Simulation summary

1. a 2-atom Mn cluster on Ru(0001), with a full layer of H in fcc hollows, lowest flat-lying form: r2SCAN+rVV10 shortest intracluster Mn–Mn distance 2.61 Å, nearest-neighbour distance to surface H 1.97 Å, Bader charge transfer from the cluster to the support (positive when the cluster loses electrons) 1.30 e, net spin magnetization of the cluster by Hirshfeld partitioning 0.0 Bohr magnetons, adhesion energy from a single-point free-cluster reference at the supported geometry (positive if bound) 4.87 eV